formula  symmetry  case  theory  remark  result
NaSO₄  P1̄  (001) slab, film thickness 17.3 Å  HISS  -  valence band maximum below the vacuum level 9.4 eV
In₃BN₄  P6₃mc  Ga_B defect, dopant: Ga, 25%  HSE06 hybrid DFT  -  theoretical largest energy gap near the Fermi level 1.102 eV; theoretical electronic gap between occupied and empty levels 1.102 eV
intermetallic ZrNi₂Sn  Fm3̄m  (110) slab, film thickness 4.4 Å  r2SCAN meta-GGA  -  electron work function 4.1 eV
barium strontium sulfide (BaSr₃S₄)  P6₃/mmc  -  DFT-LDA  doubtful: it includes the strain energy of another functional's geometry  E_mix (ref. BaS and SrS, both P63/mmc) 23.09 meV atom⁻¹
intermetallic Au₇AgIn₆Sn₂  Pmm2  Bi_Sn defect (next to 2 Ag and 5 Au), 1 out of 4  r2SCAN meta-GGA  doubtful  energy of substitution 0.3 eV
lanthanum zinc gallium germanide (LaZn₂GaGe)  Cmme  Ni_Ge defect, 1 out of 6  HSE06 hybrid DFT  -  mean density of states in a window of roughly ±0.4 eV centred on EF 0.235 states/eV per atom
cadmium tin oxide (CdSn₅O₆)  P1  Pb_Sn defect (site 3 of 5), 1 out of 15  rVV10  -  theoretical largest energy gap near the Fermi level 0.490 eV; theoretical electronic gap between occupied and empty levels 0.490 eV
Ir7Cu  Fm-3m  Au substituting for Cu, 1 in 4  DFT (PBEsol)  -  energy of substitution 1.0 eV
intermetallic TaNbWMo  Cmm2  neutral Ta_W defect, 36-atom host supercell  AM05  doubtful  mean density of states in a window of roughly ±0.4 eV centred on EF 0.739 states/eV per atom
intermetallic Ru₅Pt  P6̄m2  (112̄0) slab, film thickness 5.4 Å  r2SCAN meta-GGA  -  surface energy σ 3.2 J/m²
intermetallic Pt₂Ni₃  R3̄m  Pd_Pt defect, 1 out of 14  DFT (PBEsol)  -  energy of substitution 0.2 eV
intermetallic Hf₃TiPd₂  P4mm  (110) slab, film thickness 4.6 Å  HSE06 hybrid DFT  -  theoretical energy gap 0.0 eV
intermetallic Zr₆PdBi₂  P31m  Pb_Bi defect, 1 out of 6  r2SCAN meta-GGA  -  lattice parameter a 7.965 Å; lattice parameter c 3.722 Å; average distance from the dopant site to its 9 nearest neighbors 3.056 Å; relative change in volume per atom -0.100 %
intermetallic V₅Cr₃  P4/mmm  -  HSE06 hybrid DFT  -  theoretical energy gap 0.0 eV
intermetallic Ca₄MgGa₃  P4/mmm  Ge_Ga defect (site 1 of 3), 1 out of 12  MACE-MPA-0 (machine-learned potential)  -  energy of substitution -0.2 eV
intermetallic AgInSn  R3m  (112̄0) slab, film thickness 5.0 Å  optB88-vdW  doubtful  mean density of states in a window of roughly ±0.2 eV centred on EF 0.560 states/eV per atom
Ga₄BAs₄Sb  R3m  -  r2SCAN meta-GGA  -  volume 22 Å3/atom
Pd3Ni5  R-3m  Mn substituting for Ni (next to 12 Ni), 5% Mn  DFT (PBEsol)  -  mean density of states in a window of roughly ±0.4 eV centred on EF 1.425 states/eV per atom; spin polarization near EF -55.36 %; total magnetization of the cell 19.95 μB; largest atomic spin magnetic moment 3.264 μB
titanium ruthenium nickel antimonide (Ti₂RuNiSb₂)  I4̄2d  (110) slab, film thickness 8.5 Å  r2SCAN meta-GGA  -  surface energy σ 1.7 J/m²
BaTiAsPO₈  P3  -  SevenNet-l3i5 (machine-learned potential)  -  formation energy per atom -2.4 eV atom⁻¹
9R-barium ruthenate  -  As_Ru defect (site 2 of 2), 1 out of 6  r2SCAN+SOC  doubtful: it includes the strain energy of another functional's geometry  energy of substitution -0.1 eV
intermetallic PdGaAl  I4mm  (100) slab, film thickness 10.0 Å  HSE06 hybrid DFT  -  theoretical energy gap 0.0 eV
full-Heusler HfNi2Sn  Fm-3m  W substituting for Hf, 1 in 8  MS-B86bl  doubtful: it includes the strain energy of another functional's geometry  energy of substitution 2.7 eV
CdHg2Zn2Se5  R3m  -  HISS  -  theoretical energy gap 1.1 eV